DFT results

| Crystal | Symmetry | System | Theory | Remark | Result |
|---|---|---|---|---|---|
| polar orthorhombic (Pca21) Hf0.5Zr0.5O2 with Er on 18.8% of the cation sites and compensating vacancies on 4.69% of the O sites | - | stress-free, one quasi-random Hf13Zr13Er6O61 cell | PBEsol | not checked against measurements; a more distorted form of the stress-free polar phase is lower | tr(ε∞)/3 5.08 |
| WAl₅(101̄1) slab | #182 | outer planes as cut: Al/W/Al/W at depths of 0.0/0.3/0.6/0.9 Å | rev-vdW-DF2 | not checked against measurements | workfunction 4.45 eV |
| gaseous MnS | - | name: manganese monosulfide | ωB97X-D3(BJ) | - | net Hirshfeld charge on the Mn atom 0.46 e; net Hirshfeld charge on the S atom -0.46 e; net Hirshfeld spin population at the Mn site 4.79; net Hirshfeld spin population at the S site 0.21 |
| ZnInGaO₄ | #160 | Fe atom occupying a Zn lattice site, ordered model, charge +1, 5 unpaired electrons, no free-carrier scattering, 1e20 defects/cm³ | HSE06 (partly with r²SCAN force constants) + T-matrix and Boltzmann transport | the same calculation in r2SCAN missed its lab check on dopants that give free carriers; leaves out scattering by the defect's spin or reorientation; the real, disordered material conducts heat much less well | average inverse relaxation time for phonon-defect scattering at 0.5 THz (mass term only) 0.00010 ns⁻¹; average inverse relaxation time for phonon-defect scattering at 1 THz (mass term only) 0.0017 ns⁻¹; average inverse relaxation time for phonon-defect scattering at 1.5 THz (mass term only) 0.0094 ns⁻¹; average inverse relaxation time for phonon-defect scattering at 2 THz (mass term only) 0.037 ns⁻¹; average inverse relaxation time for phonon-defect scattering at 3 THz (mass term only) 0.49 ns⁻¹; average inverse relaxation time for phonon-defect scattering at 4 THz (mass term only) 2.2 ns⁻¹ |
| Au | #225 | in shear on (110) along [1-10], other stresses relaxed | r²SCAN | so low a stress is rough, and there may be a later peak | true shear stress τ at γ = 1.4% 0.14 GPa; true shear stress τ at γ = 3.5% 0.35 GPa; true shear stress τ at γ = 7% 0.61 GPa; true shear stress τ at γ = 10.5% 0.73 GPa; true shear stress τ at γ = 12.2% 0.76 GPa; true shear stress τ at γ = 14% 0.77 GPa |
| cubic BN | - | As interstitial, charge +3, no free-carrier scattering, 1e20 defects/cm³ | PBEsol (partly with r²SCAN force constants) + T-matrix and Boltzmann transport | the same calculation in r2SCAN missed its lab check on dopants that give free carriers; the defect's scattering is probably a little low | κ_lat at 300 K with boundary scattering (L = 20 nm) 46.5 W/m·K; κ_lat at 300 K with boundary scattering (L = 100 nm) 89.3 W/m·K; κ_lat at 300 K with boundary scattering (L = 1000 nm) 133 W/m·K |
| amorphous oxide of In and Ga in the atomic ratio 3:1 | - | O atom (bonded to 1 In and 2 Ga; 3.38 Å from the defect) at interstitial H (charge +1; as a hydroxyl; nearest metals In at 2.6 Å, In at 2.7 Å, In at 2.8 Å, Ga at 2.9 Å and In at 3.5 Å) | r²SCAN | not checked against measurements; a learned potential made the glass; without the cell's charged background, about 0.2 eV higher per unit of positive charge; with the core hole its sign may differ | initial-state O 1s core-level binding energy shift relative to the O average in the defect-free film 0.15 eV; O 1s binding energy shift in the initial-state approximation, relative to the same atom without the defect 0.04 eV |
| surface reaction Al(CH₃)₂ClF(ads) + TaF₄(ads) → Ta(CH₃)F₄(ads) + Al(CH₃)ClF(ads) on Al-terminated Al₃Ta(110) | - | - | optB88-vdW//rev-vdW-DF2 | this method puts whole depositions too far uphill | reaction energy for separately adsorbed reactants and products -0.01 eV |
| Ni(CH₂CHCH₂)₂/AlCl₃/H₂ thermal ALD of NiAl (dosed in that order) on Al/Ni-terminated NiAl(110) | - | doses: 10 Pa for 2 s then 100 Pa for 10 s then 100 Pa for 10 s, with 5 s purges | a mean-field microkinetic model on optB88-vdW//rev-vdW-DF2 (worse than guessing on published processes) | this model missed its lab check; growth from the precursor alone may be false; the model has no sink for the precursor's carbon, so any that stays limits growth; self-limited growth, off the film's composition | net Al deposition per ALD cycle at 400 °C 0.79 atoms/nm²; net Ni deposition per ALD cycle at 400 °C 2.4 atoms/nm² |
| H2O adsorbed on Pt(111) | - | - | r²SCAN+rVV10//rev-vdW-DF2 | the same calculation in rev-vdW-DF2 missed its lab check on binding energies | harmonic-oscillator adsorption free energy at 10 Pa, 200 °C 0.49 eV; harmonic-oscillator adsorption free energy at 10 Pa, 300 °C 0.69 eV; harmonic-oscillator adsorption free energy at 10 Pa, 400 °C 0.88 eV |
| the reaction MoH* → Mo* + H* on Mo(321) | - | - | rev-vdW-DF2 | this method missed its lab check | energy barrier for the surface reaction from the adsorbed initial state 0.13 eV |
| reaction 2 Ni(tmeda)Cl2(g) + SiHCl3(g) + 3 H2(g) → Ni2Si(s) + 2 tmeda(g) + 7 HCl(g) | - | tmeda: tetramethylethylenediamine | CCSD(T) with measured sublimation enthalpies and rev-vdW-DF2's formation energy of the solid | - | enthalpy of reaction at 298 K 3.45 eV |
| amorphous oxide of In and Zn in the atomic ratio 1:3 | - | O atom (bonded to 1 In and 3 Zn at 1.95 to 2.21 Å), defect-free, quenched sample 2 | LAK on r²SCAN geometries | such values missed their lab check; a learned potential made the glass | ¹⁷O quadrupolar coupling constant C_Q -2.04 MHz |
| gaseous W(O)Me | - | name: methyloxotungsten | ωB97M-V//ωB97X-D3(BJ) | not checked against measurements | vertical IE 8.05 eV; adiabatic ionisation potential (AIP) 7.57 eV; vertical electron affinity 1.36 eV; AEA 1.40 eV; anion VDE 1.42 eV |
| two-atom system of uncharged Co and In in free space | - | lowest electronic state found, relative to the separate atoms | scalar-relativistic CCSD(T) | not checked against measurements | interaction energy ΔE_int at 0.8 Å 373.1 eV; interaction energy ΔE_int at 0.9 Å 237.4 eV; interaction energy ΔE_int at 1 Å 153.0 eV; interaction energy ΔE_int at 1.1 Å 98.99 eV; interaction energy ΔE_int at 1.3 Å 41.56 eV; interaction energy ΔE_int at 1.5 Å 17.16 eV |
| Br⁻ production by DEA to gas-phase CrOBr₃ with CrOBr₂ as the neutral fragment | - | - | PBE0-D3(BJ)//ωB97X-D3(BJ) | not checked against measurements | 0 K thermochemical limit for the reaction -1.63 eV |